| formula | method | remark | static ε_zz of the film (z along the normal) |
|---|---|---|---|
| hexagonal WN (101̄0) covered by B1 MgO (100) | r2SCAN+rVV10 | this method missed its lab check | 9.79 |
| rutile-type RuO₂ (100) covered by α-CaF₂ (110) | r2SCAN+rVV10 | this method missed its lab check | 7.00 |
| hexagonal WC (112̄0) covered by monoclinic ScAl₃N₄ (010) | r2SCAN+rVV10 | this method missed its lab check | 9.18 |
| cubic FeCo (110) covered by B1 MgO (100) | r2SCAN+rVV10 | this method missed its lab check | 9.81 |